We ran HSE06-D3(BJ)//r²SCAN+rVV10 with a ωB97M-V cluster correction on the reaction Si-O-H* + Sn(NMe2)4 → Si-O-Sn(NMe2)3* + HNMe2 (next cycle's ligand exchange; following O-H* + SiCl4 → O-SiCl3* + HCl and then O-SiCl3* + H2O → O-SiCl2(OH)* + HCl and then O-SiCl2(OH)* + H2O → O-SiCl(OH)2* + HCl and then O-SiCl(OH)2* + H2O → O-Si(OH)3* + HCl; the grafted Si is bonded to one O of the surface) on (101) surface of α-cristobalite SiO2 with 4.9 Q³ silanols per nm² (A_cell = 1.63 nm²) (remark: r2SCAN+rVV10 missed its lab check on barriers) and found that its energy barrier relative to the adsorbed reactants is 0.45 eV, its TS energy relative to isolated reactants is -1.03 eV, its transition-state energy relative to the adsorbed products is 0.96 eV and its maximum rise in energy from any state to a later one on the full reaction and desorption profile is 0.76 eV.